{"formula": "reconstructed, unterminated β-Si3N4(0001) slab", "case": "one impact of a neutral 25 eV He atom, incident along the normal, on a line that passes 1.78 Å from N 0.8 Å below the top and 0.46 Å from Si 1.9 Å below the top, slab at 0 K, at the moment of the greatest force on the projectile", "xc": "RPBE on r2SCAN geometries", "remark": "not checked against measurements; the pseudopotentials make the closest collision's repulsion too low; one trajectory, not a mean", "potential energy (relative to the slab at rest and the projectile far away) [eV]": 16.91}
{"formula": "pristine (100) facet of TiN", "case": "one impact of a neutral 50 eV Ar atom, incident at 75° from the normal, on a line that passes 1.24 Å from N at the top and 1.97 Å from Ti 0.2 Å below the top, slab at 0 K, at the moment of the greatest force on the projectile", "xc": "r2SCAN+rVV10 on r2SCAN geometries", "remark": "not checked against measurements; one trajectory, not a mean", "potential energy (relative to the slab at rest and the projectile far away) [eV]": 4.85}
{"formula": "freestanding monolayer h-BN", "case": "one impact of a neutral 25 eV Ar atom, incident along the normal, on a line that passes 0.08 Å from N at the top and 1.38 Å from B at the top, slab at 0 K, at the moment of the greatest force on the projectile", "xc": "r2SCAN+rVV10 on r2SCAN geometries", "remark": "not checked against measurements; one trajectory, not a mean", "potential energy (relative to the slab at rest and the projectile far away) [eV]": 9.97}
{"formula": "bare Cu(111) plus 9.1 Cl/nm²", "case": "one impact of a neutral 35 eV Ar atom, incident along the normal, on a line that passes 0.84 Å from Cl 1.6 Å above the top and 0.17 Å from Cu 0.4 Å below the top, slab at 0 K, at the moment of the greatest force on the projectile", "xc": "PBEsol on r2SCAN geometries", "remark": "not checked against measurements; one trajectory, not a mean", "potential energy (relative to the slab at rest and the projectile far away) [eV]": 12.19}
{"formula": "GaN(0001), with three Cl for every four top Ga atoms", "case": "one impact of a neutral 5 eV H atom, incident along the normal, aimed at a point 0.1 Å from the highest Ga atom, on a line that passes 1.78 Å from Cl 1.8 Å above the top and 1.85 Å from Cl 1.8 Å above the top, slab at 0 K, at the moment of the greatest force on the projectile", "xc": "PBEsol on r2SCAN geometries", "remark": "not checked against measurements; one trajectory, not a mean", "potential energy (relative to the slab at rest and the projectile far away) [eV]": 4.42}
{"formula": "H-terminated Si(111) with 5.2 H per nm² replaced by F", "case": "one impact of a neutral 25 eV Ar atom, incident along the normal, on a line that passes 1.28 Å from F 1.6 Å above the top and 1.25 Å from Si 0.1 Å below the top, slab at 0 K, at the moment of the greatest force on the projectile", "xc": "r2SCAN+rVV10 on r2SCAN geometries", "remark": "not checked against measurements; one trajectory, not a mean", "potential energy (relative to the slab at rest and the projectile far away) [eV]": 4.47}
{"formula": "bare m-HfO2(-111) surface", "case": "one impact of a neutral 50 eV Ne atom, incident along the normal, on a line that passes 0.80 Å from O 1.2 Å below the top and 1.59 Å from Hf 1.2 Å below the top, slab at 0 K, at the moment of the greatest force on the projectile", "xc": "r²SCAN", "remark": "not checked against measurements; one trajectory, not a mean", "potential energy (relative to the slab at rest and the projectile far away) [eV]": 17.70}
{"formula": "bare W(110) surface", "case": "one impact of a neutral 25 eV Kr atom, incident along the normal, aimed at a point 0.1 Å from the highest W atom, on a line that passes 0.10 Å from W at the top and 1.48 Å from W 2.1 Å below the top, slab at 0 K, at the moment of the greatest force on the projectile", "xc": "PBEsol on r2SCAN geometries", "remark": "not checked against measurements; one trajectory, not a mean", "potential energy (relative to the slab at rest and the projectile far away) [eV]": 17.68}
{"formula": "a-SiO2 with F (reconstructed)", "case": "one impact of a neutral 50 eV Ar atom, incident along the normal, on a line that passes 0.56 Å from F 1.4 Å below the top and 0.92 Å from Si 2.3 Å below the top, slab at 0 K, at the moment of the greatest force on the projectile", "xc": "PBEsol on r2SCAN geometries", "remark": "not checked against measurements; one trajectory, not a mean; a learned potential made the glass", "potential energy (relative to the slab at rest and the projectile far away) [eV]": 15.05}
{"formula": "bare Mo(110) surface", "case": "one impact of a neutral 50 eV Ar atom, incident along the normal, aimed at a point 0.1 Å from the middle of the widest gap between the top atoms, on a line that passes 1.56 Å from Mo at the top and 1.72 Å from Mo at the top, slab at 0 K, at the moment of the greatest force on the projectile", "xc": "PBEsol on r2SCAN geometries", "remark": "not checked against measurements; one trajectory, not a mean", "potential energy (relative to the slab at rest and the projectile far away) [eV]": 26.75}
{"formula": "free sheet of graphene", "case": "one impact of a neutral 25 eV H atom, incident along the normal, on a line that passes 1.10 Å from C at the top and 1.11 Å from C at the top, slab at 0 K, at the moment of the greatest force on the projectile", "xc": "RPBE on r2SCAN geometries", "remark": "not checked against measurements; one trajectory, not a mean", "potential energy (relative to the slab at rest and the projectile far away) [eV]": 3.08}
{"formula": "bare non-crystalline Al2O3", "case": "one impact of a neutral 15 eV Ar atom, incident along the normal, aimed at a point 0.1 Å from the middle of the widest gap between the top atoms, on a line that passes 0.60 Å from O 1.6 Å below the top and 1.78 Å from Al 1.7 Å below the top, slab at 0 K, at the moment of the greatest force on the projectile", "xc": "PBEsol on r2SCAN geometries", "remark": "not checked against measurements; one trajectory, not a mean; a learned potential made the glass", "potential energy (relative to the slab at rest and the projectile far away) [eV]": 5.28}
{"formula": "Si0.5Ge0.5(100)-(2×1), with one Cl on each dimer atom", "case": "one impact of a neutral 15 eV Ar atom, incident along the normal, aimed at a point 0.1 Å from the highest atom, which is Cl, on a line that passes 0.10 Å from Cl 2.0 Å above the top and 0.75 Å from Ge at the top, slab at 0 K, at the moment of the greatest force on the projectile", "xc": "r2SCAN+rVV10 on r2SCAN geometries", "remark": "not checked against measurements; one trajectory, not a mean", "potential energy (relative to the slab at rest and the projectile far away) [eV]": 8.39}
{"formula": "pristine (100) facet of MgO", "case": "one impact of a neutral 15 eV Ar atom, incident along the normal, aimed at a point 0.1 Å from the highest Mg atom, on a line that passes 0.10 Å from Mg at the top and 0.09 Å from O 2.1 Å below the top, slab at 0 K, at the moment of the greatest force on the projectile", "xc": "r2SCAN+rVV10 on r2SCAN geometries", "remark": "not checked against measurements; one trajectory, not a mean", "potential energy (relative to the slab at rest and the projectile far away) [eV]": 7.24}
{"formula": "bare Ru(0001) surface", "case": "one impact of a neutral 25 eV F atom, incident along the normal, on a line that passes 0.77 Å from Ru at the top and 1.30 Å from Ru 2.0 Å below the top, slab at 0 K, at the moment of the greatest force on the projectile", "xc": "PBEsol on r2SCAN geometries", "remark": "not checked against measurements; one trajectory, not a mean", "potential energy (relative to the slab at rest and the projectile far away) [eV]": 13.11}